Relaxed structures from a DFT study of the reaction H* + H* → H2(g) (recombinative desorption) at two bonded surface atoms (Ga-H and N-H) on otherwise clean GaN(10-10), with one Mg atom in the nearest like top site that isn't bonded to the site

They can include metastable forms and reference structures, such as a clean host or a free molecule. Learned potentials proposed many of the starting structures, and made any amorphous part.

A slab (Ga47H18MgN48, net moment 1 μB), relaxed in r2SCAN+rVV10 with the first 48 atoms held:
114
Lattice="12.7076 0 0 0 10.3482 0 0 0 22.5" pbc="T T F"
H 0 4.658 6
H 3.177 4.658 6
H 6.354 4.658 6
H 9.531 4.658 6
H 0 9.832 6
H 3.177 9.832 6
H 6.354 9.832 6
H 9.531 9.832 6
H 0 2.281 6.529
H 3.177 2.281 6.529
H 6.354 2.281 6.529
H 9.531 2.281 6.529
H 0 7.455 6.529
H 3.177 7.455 6.529
H 6.354 7.455 6.529
H 9.531 7.455 6.529
Ga 0 0 7.483
Ga 3.177 0 7.483
Ga 6.354 0 7.483
Ga 9.531 0 7.483
N 0 1.949 7.483
N 3.177 1.949 7.483
N 6.354 1.949 7.483
N 9.531 1.949 7.483
Ga 0 5.174 7.483
Ga 3.177 5.174 7.483
Ga 6.354 5.174 7.483
Ga 9.531 5.174 7.483
N 0 7.123 7.483
N 3.177 7.123 7.483
N 6.354 7.123 7.483
N 9.531 7.123 7.483
Ga 1.589 2.587 8.4
Ga 4.765 2.587 8.4
Ga 7.942 2.587 8.4
Ga 11.119 2.587 8.4
N 1.589 4.536 8.4
N 4.765 4.536 8.4
N 7.942 4.536 8.4
N 11.119 4.536 8.4
Ga 1.589 7.761 8.4
Ga 4.765 7.761 8.4
Ga 7.942 7.761 8.4
Ga 11.119 7.761 8.4
N 1.589 9.71 8.4
N 4.765 9.71 8.4
N 7.942 9.71 8.4
N 11.119 9.71 8.4
N 1.598 1.935 10.224
N 4.763 1.929 10.206
N 7.932 1.932 10.222
N 11.123 1.933 10.217
Ga 1.588 5.126 10.237
Ga 4.768 5.134 10.233
Ga 7.944 5.127 10.244
Ga 11.116 5.126 10.249
N 1.589 7.09 10.22
N 4.765 7.096 10.222
N 7.942 7.094 10.22
N 11.119 7.092 10.223
Ga 1.588 10.323 10.24
Ga 4.767 10.321 10.239
Ga 7.943 10.319 10.244
Ga 11.117 10.319 10.241
Ga 6.325 2.563 11.142
Ga 9.526 2.578 11.105
Ga 0 7.762 11.1
Ga 3.174 7.77 11.093
Ga 6.357 7.776 11.096
Ga 9.531 7.766 11.104
N -0.001 9.69 11.149
N 3.176 9.692 11.146
Ga 0.018 2.566 11.151
Ga 3.192 2.555 11.181
N 0.013 4.521 11.175
N 3.18 4.518 11.167
N 6.341 4.514 11.16
N 9.528 4.52 11.173
N 6.355 9.704 11.16
N 9.531 9.7 11.164
Ga 3.21 0.011 13.045
N 3.268 1.926 12.976
N 6.347 1.931 13
N 9.51 1.912 12.999
N 12.647 1.902 12.981
Ga 3.167 5.136 13.001
Ga 6.397 5.13 13.016
N 0.014 7.092 13.01
N 3.163 7.085 13.007
N 6.356 7.072 12.986
N 9.527 7.079 12.993
Ga 9.525 5.135 13.098
Ga 12.678 5.139 13.06
Ga 6.361 10.337 13.087
Ga 9.528 10.315 13.092
Ga 12.669 10.331 13.052
Ga 7.926 2.723 13.633
Ga 11.106 2.728 13.612
Ga 4.77 7.916 13.596
Ga 7.94 7.907 13.628
Ga 11.114 7.899 13.633
Ga 1.589 7.976 13.62
N 1.591 4.451 13.815
Mg 1.607 2.42 13.949
N 4.77 4.514 13.862
N 7.932 4.522 13.909
N 11.116 4.526 13.907
N 4.771 9.687 13.869
N 7.94 9.692 13.894
N 11.112 9.684 13.9
N 1.59 9.771 13.876
Ga 4.771 2.521 14.006
H 4.792 4.83 14.831
H 4.751 2.176 15.524

A slab (Ga47H16MgN48, net moment 1 μB), relaxed in r2SCAN+rVV10 with the first 48 atoms held:
112
Lattice="12.7076 0 0 0 10.3482 0 0 0 22.5" pbc="T T F"
H 0 4.658 6
H 3.177 4.658 6
H 6.354 4.658 6
H 9.531 4.658 6
H 0 9.832 6
H 3.177 9.832 6
H 6.354 9.832 6
H 9.531 9.832 6
H 0 2.281 6.529
H 3.177 2.281 6.529
H 6.354 2.281 6.529
H 9.531 2.281 6.529
H 0 7.455 6.529
H 3.177 7.455 6.529
H 6.354 7.455 6.529
H 9.531 7.455 6.529
Ga 0 0 7.483
Ga 3.177 0 7.483
Ga 6.354 0 7.483
Ga 9.531 0 7.483
N 0 1.949 7.483
N 3.177 1.949 7.483
N 6.354 1.949 7.483
N 9.531 1.949 7.483
Ga 0 5.174 7.483
Ga 3.177 5.174 7.483
Ga 6.354 5.174 7.483
Ga 9.531 5.174 7.483
N 0 7.123 7.483
N 3.177 7.123 7.483
N 6.354 7.123 7.483
N 9.531 7.123 7.483
Ga 1.589 2.587 8.4
Ga 4.765 2.587 8.4
Ga 7.942 2.587 8.4
Ga 11.119 2.587 8.4
N 1.589 4.536 8.4
N 4.765 4.536 8.4
N 7.942 4.536 8.4
N 11.119 4.536 8.4
Ga 1.589 7.761 8.4
Ga 4.765 7.761 8.4
Ga 7.942 7.761 8.4
Ga 11.119 7.761 8.4
N 1.589 9.71 8.4
N 4.765 9.71 8.4
N 7.942 9.71 8.4
N 11.119 9.71 8.4
N 1.588 1.927 10.222
N 4.762 1.931 10.215
N 7.942 1.924 10.217
N 11.122 1.931 10.215
Ga 1.588 5.131 10.239
Ga 4.769 5.128 10.246
Ga 7.942 5.132 10.248
Ga 11.116 5.128 10.246
N 1.588 7.094 10.22
N 4.766 7.093 10.221
N 7.942 7.098 10.221
N 11.119 7.093 10.222
Ga 1.588 10.314 10.243
Ga 4.768 10.318 10.241
Ga 7.942 10.309 10.246
Ga 11.117 10.318 10.241
Ga 0.011 2.569 11.149
Ga 3.166 2.569 11.149
Ga 6.353 2.582 11.103
Ga 9.532 2.582 11.103
Ga -0.001 7.762 11.1
Ga 3.178 7.762 11.1
Ga 6.354 7.766 11.104
Ga 9.531 7.766 11.104
N 0.009 4.521 11.17
N 3.168 4.521 11.17
N 6.354 4.521 11.168
N 9.531 4.521 11.168
N 3.179 9.689 11.15
N 6.353 9.7 11.166
N 9.532 9.7 11.166
N 12.705 9.689 11.15
N 3.242 1.898 12.976
N 6.374 1.911 12.995
N 9.511 1.911 12.995
N 12.642 1.897 12.976
N 0.01 7.096 13.007
N 3.167 7.096 13.007
N 6.355 7.082 12.992
N 9.529 7.082 12.992
Ga 3.209 5.145 13.053
Ga 6.359 5.139 13.092
Ga 9.526 5.139 13.092
Ga 12.675 5.145 13.053
Ga 3.214 10.329 13.054
Ga 6.357 10.315 13.094
Ga 9.528 10.315 13.094
Ga 12.671 10.329 13.054
Ga 4.779 2.73 13.611
Ga 7.942 2.739 13.637
Ga 11.106 2.73 13.611
Ga 4.771 7.903 13.634
Ga 7.942 7.904 13.633
Ga 11.113 7.903 13.635
Ga 1.588 7.966 13.621
N 1.589 4.465 13.792
Mg 1.588 2.446 13.937
N 4.768 4.528 13.904
N 7.942 4.529 13.907
N 11.116 4.528 13.903
N 4.772 9.687 13.903
N 7.942 9.692 13.898
N 11.113 9.687 13.903
N 1.589 9.764 13.878
